Simulation summary

According to r²SCAN, CaFe4C3 (P4/mmm) has a density of 5.54 g/cm³, an energy above competing phases of 305 meV/atom, a cohesive energy of 5.23 eV/atom and a states at Fermi level of 0.37 per eV per atom.
As measured, Y2O3 (Ia-3) has a bulk modulus of 145 GPa. At the r²SCAN level, Gd2S3-type yttrium(III) oxide shows a bulk modulus of 156 GPa.